DFT results

| Crystal | System | Method | Remark | Result |
|---|---|---|---|---|
| reaction SiH3CH3* → CH3* + SiH3* on Si-terminated CoSi2(111) precovered with 1.3 iPr-amd per nm² | 1.49 nm² cell, iPr-amd: N,N'-diisopropylacetamidinate | r2SCAN+rVV10//rev-vdW-DF2 | not checked against measurements | reaction energy with each species adsorbed separately -0.79 eV |
| loss of N(CH₃)₂ from surface-bound AlH₂(N(CH₃)₂), giving AlH₂* + N(CH₃)₂*, on Al/Ru-terminated RuAl(110) | - | r2SCAN+rVV10//rev-vdW-DF2 | this method puts whole depositions too far uphill; the slab's lower magnetic state isn't used | reaction energy with each species adsorbed separately 0.97 eV |
| the reaction Ti(CH3CH(CH3)O)2* → TiO(CH3CH(CH3)O)* + CH3CHCH3* on N/Ti-terminated TiN(100) | - | r2SCAN+rVV10//rev-vdW-DF2 | this method puts whole depositions too far uphill | reaction energy with each species adsorbed separately -0.47 eV |
| reaction AlH2(Cp)* → AlH(Cp)* + H* on Al/Cu-terminated η2-CuAl(001) (axes b < c < a) | - | rev-vdW-DF2 | this method puts whole depositions too far uphill | reaction energy with each species adsorbed separately 0.23 eV |
| Ir(cyclo-CCHCHCHCH)(C₂H₄)₂* → Ir(C₂H₄)₂* + cyclo-CCHCHCHCH* on Ir(100) | - | optB88-vdW//rev-vdW-DF2 | this method puts whole depositions too far uphill; an adsorbate's ring lies on the surface, and has nearly left its metal; a bond is so stretched that an adsorbate may be little more than its pieces | reaction energy with each species adsorbed separately -0.12 eV |
| reaction Ru(CH3C(CH2)CC(CH2)CH3)(dmpd)* → Ru(dmpd)* + CH3C(CH2)CC(CH2)CH3* on Ru(10-11) | dmpd: 2,4-dimethylpentadienyl | RPBE//rev-vdW-DF2 | this method puts whole depositions too far uphill; close to its periodic image, so may depend on the cell's size | reaction energy with each species adsorbed separately -0.86 eV |
| dissociation of adsorbed CF₂O into adsorbed CFO and F on Rh(100) | - | r2SCAN+rVV10//rev-vdW-DF2 | not checked against measurements | reaction energy with each species adsorbed separately -1.00 eV |
| elementary step SiI₃N(CH₃)₂* → SiI₂N(CH₃)₂* + I* on the Si-terminated (210) surface of HfSi (cell with b < c < a) | - | r2SCAN+rVV10//rev-vdW-DF2 | not checked against measurements; an adsorbate has partly split | reaction energy with each species adsorbed separately -1.15 eV |
| dimerized Si(100)-(2×1) with one terminal Si-H bond per dimer atom | etch step (*Si)2SiI2 → the surface without it + SiI2(g) (SiI2 leaving; once the site has reacted with 1 HI), in-plane cell area of 1.18 nm² | rev-vdW-DF2//r2SCAN+rVV10 | r2SCAN+rVV10 missed its lab check on desorption | energy of reaction to form the isolated products 2.80 eV |
| reaction dmap* → CH3N(CH3)CH2C(CH3)O* + H* on Al/Cu-terminated θ-CuAl2(101) | dmap: 1-dimethylamino-2-propoxide | RPBE//rev-vdW-DF2 | not checked against measurements | reaction energy with each species adsorbed separately 0.86 eV |
| Si0.5Ge0.5(100)-(2×1), with one F on each dimer atom | etch step H(g) → H (on its neighbour Si), with the surface's Ge-Si parted (the first reaction of H• near the Ge-Si dimer bond of (*Si)2(*SiF)GeF), near the site: one Si atom starts bonded to F at 1.59, Ge at 2.38, Ge at 2.39, Ge at 2.46 Å, 1.22 nm² cell | HSE06-D3(BJ)//r2SCAN+rVV10 | not checked against measurements; its electronic state is in doubt; one random arrangement of the alloy | energy of reaction, separated reactants to product -1.20 eV |
| β2(2×4) reconstruction of otherwise bare GaAs(001) | reaction SH* → S* + H* (decomposition of an adsorbed fragment; the group's H moves to a surface As atom that is three or more bonds from its site, and its S atom bonds to a surface Ga atom that is two bonds from its site) at a threefold atom at the trench's edge and the dimer atom that it bears (Ga-SH and As-H), surface supercell of 2.55 nm² | ωB97M-V//r2SCAN+rVV10 | not checked against measurements | reaction energy ΔE 0.78 eV |
| CH₂CHCC* dissociation to CHCHCC* + H* on the Ti₅Si₃(0001) surface exposing both Si and Ti | - | optB88-vdW//rev-vdW-DF2 | not checked against measurements; the program warned about an electronic state | reaction energy with each species adsorbed separately -0.74 eV |
| Pt(111) bearing 3.7 terrace F per nm² | etch step *PtF5 + *F → PtF6(g) (the Pt is an adatom, and takes F from the terrace), cell area 1.07 nm² | RPBE//r2SCAN+rVV10 | not checked against measurements | reaction energy to the most stable adsorbed product state found -0.47 eV |
| reaction Sc(Me-amd)2* → Sc(Me-amd)* + Me-amd* on Sc/Si-terminated ScSi(010) (axes c < a < b) | Me-amd: N,N'-dimethylacetamidinate | r2SCAN+rVV10//rev-vdW-DF2 | this method puts whole depositions too far uphill | reaction energy with each species adsorbed separately 1.16 eV |
| OH-covered a-SiO₂ with 4.1 OH sites per nm² | reaction O-H* + O-Ta(NtBu)(NMe2)2* → (O)2Ta(NtBu)(NMe2)* + HNMe2 (later ligand exchange; following O-H* + Ta(NtBu)(NMe2)3 → O-Ta(NtBu)(NMe2)2* + HNMe2; the grafted Ta is bonded to one O of the surface), simulation cell of area 1.45 nm² | rev-vdW-DF2//r2SCAN+rVV10 | not checked against measurements; may be largely strain; one patch of a glass that a learned potential made | reaction energy ΔE with the products at infinite separation 0.41 eV; ΔE_rxn to the adsorbed products, prior to product desorption -0.38 eV; ΔE_des (gaseous product) 0.79 eV |
| the reaction Al(C2H5)(EtCp)* → Al(C2H5)* + (EtCp)* on Al-terminated NiAl(100) | - | r2SCAN+rVV10//rev-vdW-DF2 | this method puts whole depositions too far uphill; an adsorbate's ring lies on the surface, and has nearly left its metal | reaction energy with each species adsorbed separately -1.35 eV |
| surface reaction HCHO* → HCO* + H* on aluminum-terminated D023-ZrAl₃(110) | - | optB88-vdW//rev-vdW-DF2 | not checked against measurements | reaction energy with each species adsorbed separately 0.40 eV |
| the reaction Ni(CH3CH(CH3)NCHCHNC(CH3)CH3)* → Ni* + CH3CH(CH3)NCHCHNC(CH3)CH3* on Al-terminated Ni2Al3(10-11) | - | rev-vdW-DF2 | this method puts whole depositions too far uphill | reaction energy with each species adsorbed separately -0.47 eV |
| the reaction MoF6* + B* → MoF5* + BF* on Mo(110) precovered with 23.2 B per nm² | 1.12 nm² cell | rev-vdW-DF2 | this method puts whole depositions too far uphill; a ligand has nearly left the adsorbed molecule | reaction energy with each species adsorbed separately -1.64 eV |
| the reaction SiCl3CH2CHCH2* → SiCl2CH2CHCH2* + Cl* on Ni/Si-terminated NiSi(010) (axes b < a < c) | - | r2SCAN+rVV10//rev-vdW-DF2 | not checked against measurements | reaction energy with each species adsorbed separately -1.27 eV |
| Ge(111)-2×2 with adatoms, otherwise clean | reaction Br* + H* → HBr(g) (recombinative desorption) at an adatom and the nearest rest atom (Ge-Br and Ge-H), surface supercell of 1.66 nm² | RPBE//r2SCAN+rVV10 | not checked against measurements | reaction energy with products at infinite separation 1.15 eV |
| H elimination from adsorbed SiH₃CH₃ to adsorbed SiH₂CH₃ on Si-terminated PtSi(011) (lattice axes b < a < c) carrying 17.7 Pt/nm² | A = 1.58 nm² | optB88-vdW//rev-vdW-DF2 | not checked against measurements; an adsorbed state may be short-lived; it may split as it lands | reaction energy with each species adsorbed separately -0.95 eV |
| MoCl* → Mo* + Cl* step on Si-terminated Mo₃Si(110) carrying a preadsorbed silicon density of 5.9 per nm² | A = 1.35 nm² | r2SCAN+rVV10//rev-vdW-DF2 | this method puts whole depositions too far uphill; the surface itself rearranges; the products may have a lower form, or attract | reaction energy with each species adsorbed separately 0.53 eV |